DFT results

Task: estimate the optB88-vdW result for TaS2H in R3m (remark: doubtful).
Answer: mean electron mass 0.70 electron masses

Task: estimate the r2SCAN+rVV10 result for Hf1 S5 Te1 Ti1 Zr1 in P1, #1 (remark: doubtful).
Answer: mean electron mass 0.67 electron masses

Task: estimate the PBEsol result for Be2 Cd2 S1 Te3 in P3m1, #156.
Answer: mean electron mass 0.16 electron masses

Q: What does LDA give for Cs2 Hg1 Pb1 Se4 in I-4, #82?
A: The mean electron mass is 0.24 electron masses.